Calculated properties

Ag1 Cd1 Ga1 Te3 in Cm, #8
functional: Boltzmann equation in r2SCAN+rVV10
wave-like tunneling fraction of the lattice thermal conductivity at 300 K from the Boltzmann transport equation with r2SCAN: 4.00 %
lattice thermal conductivity anisotropy κ_max/κ_min at 300 K (dispersion-corrected r2SCAN): 1.32
vdW-corrected r2SCAN phonon thermal conductivity κph in the direction of poorest heat conduction at 300 K: 1.42 W m⁻¹ K⁻¹
mode-averaged phonon linewidth normalized by frequency at 300 K in r2SCAN with van der Waals corrections: 3.4 %
isotropic average of the lattice thermal conductivity tensor at 300 K (Boltzmann transport, r2SCAN meta-GGA): 1.60 W m⁻¹ K⁻¹

LiNbO3-type magnesium metastannate
functional: Boltzmann equation in r2SCAN
wave-like tunneling fraction of the lattice thermal conductivity at 300 K from the Boltzmann transport equation with r2SCAN: 1.00 %
ratio of largest to smallest principal lattice thermal conductivity at 300 K from the phonon Boltzmann equation at the r²SCAN level: 1.24
r2SCAN phonon thermal conductivity κph in the direction of poorest heat conduction at 300 K: 16.56 W m⁻¹ K⁻¹
r2SCAN Boltzmann-equation mean phonon linewidth relative to frequency at 300 K: 1.00 %
isotropic average of the lattice thermal conductivity tensor at 300 K (Boltzmann transport, r2SCAN meta-GGA): 17.86 W m⁻¹ K⁻¹
experiment: MgSnO3 (phase not stated): thermal conductivity 0.0761 W/(cm K), or 7.61 W/(m K) (317.3 K, bulk density 5.18 g/cm3, water absorption 0.26%)

monticellite (calcium magnesium orthosilicate)
functional: Boltzmann equation in r2SCAN
wave-like tunneling fraction of the lattice thermal conductivity at 300 K from the Boltzmann transport equation with r2SCAN: 6.22 %
ratio of largest to smallest principal lattice thermal conductivity at 300 K from the phonon Boltzmann equation at the r²SCAN level: 1.52
lattice thermal conductivity along the least conductive direction at 300 K (BTE, r2SCAN): 5.09 W m⁻¹ K⁻¹
mean relative phonon linewidth at 300 K (r2SCAN): 1.5 %
isotropic average of the lattice thermal conductivity tensor at 300 K (Boltzmann transport, r2SCAN meta-GGA): 6.84 W m⁻¹ K⁻¹
experiment: thermal conductivity 3.18 W/(m K) (monticellite, 298 K)

Al1 Cu2 In1 Te4 in I-4, #82
functional: Boltzmann equation in r2SCAN+rVV10
wave-like tunneling fraction of the lattice thermal conductivity at 300 K from the Boltzmann transport equation with r2SCAN: 0.89 %
ratio of largest to smallest principal lattice thermal conductivity at 300 K from the phonon Boltzmann equation at the r²SCAN level: 1.08
lattice thermal conductivity along the least conductive direction at 300 K (BTE, r2SCAN): 7.85 W m⁻¹ K⁻¹
r2SCAN Boltzmann-equation mean phonon linewidth relative to frequency at 300 K: 1.18 %
mean phonon thermal conductivity κph at 300 K calculated using r2SCAN with van der Waals corrections: 8.3 W m⁻¹ K⁻¹

Ag3 Fe1 O8 V2 in C2/c, #15
functional: Boltzmann equation in r2SCAN
wave-like tunneling fraction of the lattice thermal conductivity at 300 K from the Boltzmann transport equation with r2SCAN: 52.23 %

gadolinium indate in P63cm, #185
functional: Boltzmann equation in r2SCAN
wave-like tunneling fraction of the lattice thermal conductivity at 300 K from the Boltzmann transport equation with r2SCAN: 4.46 %
r2SCAN Boltzmann-equation mean phonon linewidth relative to frequency at 300 K: 1.93 %

wurtzite-derived zinc silicon nitride
functional: Boltzmann equation in r2SCAN
wave-like tunneling fraction of the lattice thermal conductivity at 300 K from the Boltzmann transport equation with r2SCAN: 0.41 %
ratio of the largest to the smallest principal lattice thermal conductivity at 300 K calculated with r2SCAN: 1.19
r2SCAN phonon thermal conductivity κph in the direction of poorest heat conduction at 300 K: 50.73 W m⁻¹ K⁻¹
mean relative phonon linewidth at 300 K (r2SCAN): 0.8 %
isotropic average of the lattice thermal conductivity tensor at 300 K (Boltzmann transport, r2SCAN meta-GGA): 54.38 W m⁻¹ K⁻¹

orthorhombic SiSe2 in Ibam
functional: Boltzmann equation in r2SCAN+rVV10
wave-like tunneling fraction of the lattice thermal conductivity at 300 K from the Boltzmann transport equation with r2SCAN: 2.45 %
ratio of largest to smallest principal lattice thermal conductivity at 300 K from the phonon Boltzmann equation at the r²SCAN level: 21.31
lattice thermal conductivity along the least conductive direction at 300 K (BTE, r2SCAN): 0.71 W m⁻¹ K⁻¹
r2SCAN Boltzmann-equation mean phonon linewidth relative to frequency at 300 K: 1.75 %
isotropic average of the lattice thermal conductivity tensor at 300 K (Boltzmann transport, r2SCAN meta-GGA): 5.55 W m⁻¹ K⁻¹
orientationally averaged lattice contribution to the thermal conductivity for a crystallite size of 20 nm at 300 K (vdW-corrected r2SCAN): 2.78 W m⁻¹ K⁻¹

Mg2SiO4 in Fd-3m
functional: Boltzmann equation in r2SCAN
wave-like tunneling fraction of the lattice thermal conductivity at 300 K from the Boltzmann transport equation with r2SCAN: 1.95 %
ratio of largest to smallest principal lattice thermal conductivity at 300 K from the phonon Boltzmann equation at the r²SCAN level: 1.00
lattice thermal conductivity along the least conductive direction at 300 K (BTE, r2SCAN): 33.37 W m⁻¹ K⁻¹
mean relative phonon linewidth at 300 K (r2SCAN): 0.8 %
average lattice thermal conductivity at 300 K (r2SCAN): 33.37 W m⁻¹ K⁻¹
experiment: Mg2SiO4 (forsterite, Pnma): thermal conductivity 3 W/(m K) (ceramic, 298 K)

orthorhombic perovskite HoGaO3
functional: Boltzmann equation in r2SCAN
wave-like tunneling fraction of the lattice thermal conductivity at 300 K from the Boltzmann transport equation with r2SCAN: 7.24 %
ratio of largest to smallest principal lattice thermal conductivity at 300 K from the phonon Boltzmann equation at the r²SCAN level: 1.08
lattice thermal conductivity along the least conductive direction at 300 K (BTE, r2SCAN): 6.68 W m⁻¹ K⁻¹
r2SCAN Boltzmann-equation mean phonon linewidth relative to frequency at 300 K: 2.20 %
average lattice thermal conductivity at 300 K (r2SCAN): 6.98 W m⁻¹ K⁻¹

MgCdSeS in P3m1
functional: Boltzmann equation in r2SCAN+rVV10
wave-like tunneling fraction of the lattice thermal conductivity at 300 K from the Boltzmann transport equation with r2SCAN: 0.71 %
ratio of largest to smallest principal lattice thermal conductivity at 300 K from the phonon Boltzmann equation at the r²SCAN level: 1.45
lattice thermal conductivity along the least conductive direction at 300 K (BTE, r2SCAN): 6.96 W m⁻¹ K⁻¹
r2SCAN Boltzmann-equation mean phonon linewidth relative to frequency at 300 K: 1.49 %
mean phonon thermal conductivity κph at 300 K calculated using r2SCAN with van der Waals corrections: 9.04 W m⁻¹ K⁻¹

Be1 Hg2 Te3 in Cmc21, #36
functional: Boltzmann equation in r2SCAN
wave-like tunneling fraction of the lattice thermal conductivity at 300 K from the Boltzmann transport equation with r2SCAN: 10.95 %
ratio of largest to smallest principal lattice thermal conductivity at 300 K from the phonon Boltzmann equation at the r²SCAN level: 1.30
lattice thermal conductivity along the least conductive direction at 300 K (BTE, r2SCAN): 0.64 W m⁻¹ K⁻¹
r2SCAN Boltzmann-equation mean phonon linewidth relative to frequency at 300 K: 4.71 %
average lattice thermal conductivity at 300 K (r2SCAN): 0.737 W m⁻¹ K⁻¹

Ca1 Ge1 Te2 in Pm, #6
functional: Boltzmann equation in r2SCAN+rVV10
wave-like tunneling fraction of the lattice thermal conductivity at 300 K from the Boltzmann transport equation with r2SCAN: 1.45 %
ratio of largest to smallest principal lattice thermal conductivity at 300 K from the phonon Boltzmann equation at the r²SCAN level: 1.79
lattice thermal conductivity along the least conductive direction at 300 K (BTE, r2SCAN): 2.94 W m⁻¹ K⁻¹
r2SCAN Boltzmann-equation mean phonon linewidth relative to frequency at 300 K: 1.61 %
mean phonon thermal conductivity κph at 300 K calculated using r2SCAN with van der Waals corrections: 3.97 W m⁻¹ K⁻¹

Al1 In1 O6 Zn3 in R3m, #160
functional: Boltzmann equation in r2SCAN
wave-like tunneling fraction of the lattice thermal conductivity at 300 K from the Boltzmann transport equation with r2SCAN: 0.89 %
ratio of the largest to the smallest principal lattice thermal conductivity at 300 K calculated with r2SCAN: 2.04
r2SCAN phonon thermal conductivity κph in the direction of poorest heat conduction at 300 K: 15.01 W m⁻¹ K⁻¹
mean relative phonon linewidth at 300 K (r2SCAN): 1.0 %
isotropic average of the lattice thermal conductivity tensor at 300 K (Boltzmann transport, r2SCAN meta-GGA): 25.37 W m⁻¹ K⁻¹

lithium borocarbide in P63/mmc, #194
functional: Boltzmann equation in r2SCAN
wave-like tunneling fraction of the lattice thermal conductivity at 300 K from the Boltzmann transport equation with r2SCAN: 0.39 %
ratio of largest to smallest principal lattice thermal conductivity at 300 K from the phonon Boltzmann equation at the r²SCAN level: 4.76
lattice thermal conductivity along the least conductive direction at 300 K (BTE, r2SCAN): 27.12 W m⁻¹ K⁻¹
r2SCAN Boltzmann-equation mean phonon linewidth relative to frequency at 300 K: 0.70 %
isotropic average of the lattice thermal conductivity tensor at 300 K (Boltzmann transport, r2SCAN meta-GGA): 95.16 W m⁻¹ K⁻¹
isotropically averaged lattice contribution to the thermal conductivity for a crystallite size of 20 nm at 300 K (DFT, r2SCAN): 28.3 W m⁻¹ K⁻¹

Cd1 Cs1 Se3 Sm1 in Cmcm, #63
functional: Boltzmann equation in r2SCAN+rVV10
wave-like tunneling fraction of the lattice thermal conductivity at 300 K from the Boltzmann transport equation with r2SCAN: 6.63 %
lattice thermal conductivity anisotropy κ_max/κ_min at 300 K (dispersion-corrected r2SCAN): 3.33
vdW-corrected r2SCAN phonon thermal conductivity κph in the direction of poorest heat conduction at 300 K: 0.57 W m⁻¹ K⁻¹
mode-averaged phonon linewidth normalized by frequency at 300 K in r2SCAN with van der Waals corrections: 1.9 %
isotropic average of the lattice thermal conductivity tensor at 300 K (Boltzmann transport, r2SCAN meta-GGA): 1.22 W m⁻¹ K⁻¹